Calculated properties

Within rev-vdW-DF2, CH3C(C)CHCC on Ru(0001) is found to have a minimum bond length from adsorbed-species carbon to surface ruthenium of 1.97 angstrom and a d_max(C-C) within the adsorbate of 1.51 angstrom.